Simulation summary

When an ordered monolayer of the thiol C6H5F9S (R-SH → RS* + H*, R = 1H,1H,2H,2H-perfluorohexyl, H* on a surface anion) on bare AlN(10-10) (3.24 molecules per nm², 1 per cell) is calculated with r²SCAN+rVV10 on rev-vdW-DF2 geometries (remark: this kind of calculation missed its lab check; such changes were mostly too negative), the change in work function on coating (the step in the vacuum level, with no band bending) is 0.66 eV.
We ran hybrid DFT (HSE06) on Hf0.5Zr0.5O2 in the tetragonal P42/nmc structure with Na replacing 6.25% of the cations, charge-balanced by vacancies on 4.69% of the O sites (stress-free, one quasi-random Hf15Zr15Na2O61 cell) (remark: not checked against measurements; the tetragonal cell is distorted, and is tetragonal only on average) and found that its computed band gap (counting any defect levels) is 5.56 eV.
We ran r²SCAN+rVV10 on a bilayer of GaSe-type Ga2SSe (S-Ga-Ga-Se from the bottom) on H-MoTe2 in AbA CbbC stacking (sites lettered from the bottom, anions in capitals, strained to a common lattice) (remark: not checked against measurements) and found that its valence band maximum relative to the vacuum above (at K) is -4.905 eV, its share of the valence band maximum on layer 1 from the bottom is 100 %, its share of the valence band maximum on layer 2 from the bottom is 0.00 %, its conduction band minimum relative to the vacuum above (at K) is -3.874 eV, its share of the conduction band minimum on layer 1 from the bottom is 100 % and its share of the conduction band minimum on layer 2 from the bottom is 0.00 %.
We ran DFT-PBEsol on defective SrTiO3 in the perovskite structure with 1 O vacancy and 2 Sr-site Na per 8 f.u. (lowest arrangement found, stress-free, space group P1, pseudocubic axes a ≤ b ≤ c) (remark: not checked against measurements; its symmetry isn't settled; omits the quantum motion that keeps real SrTiO3 non-polar; includes local shifts around the defects) and found that its mean polar displacement of Ti along a is 0.015 Å, its mean polar displacement of Ti along b is 0.061 Å and its mean polar displacement of Ti along c is 0.049 Å.
When an In atom (bonded to 6 O; 3.67 Å from the defect) at an O vacancy with one H 2.7 Å away (charge -1; as H on metal; the missing O was bonded to 4 In; the metals nearest to the vacant site are In at 1.9 Å, In at 2.3 Å, In at 2.6 Å, In at 2.7 Å and In at 2.8 Å) in amorphous In-Ga-Zn oxide (In:Ga:Zn = 3:1:1) is calculated with HSE06 on r²SCAN geometries (remark: such values missed their lab check, which had only other elements; a learned potential made the glass; it may ionize in a larger cell; metals trap two of the electrons, and in HSE06 such forms are almost never as stable as charge +1), the quadrupole coupling C_Q of ¹¹⁵In is -224 MHz.
When the protonolysis reaction SiH2Cl2(g) + PH3(g) → PH2SiHCl2(g) + H2(g) is calculated with ωB97X-D3(BJ), the reaction entropy at 298 K and 1 bar is -23.7 J/(mol K) and the zero-point contribution to the reaction enthalpy is -11.1 kJ/mol.
When an H atom (of a hydroxyl; nearest O at 1.002 and 1.57 Å; its O has Ga at 1.83 Å (which has 4 O), Zn at 1.98 Å (4 O)) at an O vacancy holding two H (charge +2; as one H on metal and a hydroxyl; the missing O was bonded to 2 Ga and 1 Zn; nearest metals Ga at 1.9 Å, Ga at 1.9 Å, Ga at 2.9 Å, Zn at 3.0 Å and Zn at 3.3 Å) in amorphous gallium-zinc oxide (1:2 Ga:Zn) is calculated with DFT (r2SCAN) (remark: such values missed their lab check, which had only other elements; a learned potential made the glass), the quadrupole coupling C_Q of ²H is 0.186 MHz and the field-gradient asymmetry η is 0.10.
We ran DFT (r2SCAN) on Zn substituted for Ti at the (113) twin boundary in TiSi2 (C54 structure) (2.79 solute atoms per nm², with a the shortest axis and c the longest) and found that its shortest Zn-Si distance is 2.48 Å, its shortest Zn-Ti distance is 3.11 Å, its Bader charge of the Zn solute is 0.10 e and its expansion normal to the boundary, relative to the clean one is 0.04 Å.
We ran hybrid DFT (HSE06) on Mn_Ga-Al_Ga in wurtzite GaN in P6_3mc (charge 0, spin 2, about Cs symmetry, nucleus: Ga with 4 N at 1.94 to 1.98 Å, 3.16 Å from the atom with the most spin) (remark: the isotropic part lacks core polarization) and found that its principal ⁶⁹Ga hyperfine value (smallest in size) is 10.3 MHz, its principal ⁶⁹Ga hyperfine value (middle in size) is 10.5 MHz and its principal ⁶⁹Ga hyperfine value (largest in size) is 12.3 MHz.
When an ordered monolayer of the amine C6H7N (R-NH2 → RNH2*, R = phenyl) on pristine Ti(0001) is calculated with rev-vdW-DF2 (remark: this kind of calculation missed its lab check; r2SCAN+rVV10's magnetism here may be an artefact; at one density or more, not every molecule is bonded to the surface; at one density or more, a ring has leant over, and binds through its carbons; at one density or more, without spin, though the layer may be magnetic), the packing density with the lowest energy per molecule (out of 3.37, 3.85 and 4.49) is 3.37 molecules/nm².
When CC(O)CC(O)O(ads) → OC(O)CCO(ads) + C(ads) on Ir(100) is calculated with rev-vdW-DF2 (remark: this method missed its lab check), the activation barrier from the adsorbed reactant is 0.98 eV.
When the gas-phase dissociation Pt(OH)(dmap) → Pt(OH) + dmap (dmap: 1-dimethylamino-2-propoxo) is calculated with PBE0-D3(BJ)//ωB97X-D3(BJ) (remark: not checked against measurements), the bond dissociation energy at 0 K is 3.95 eV.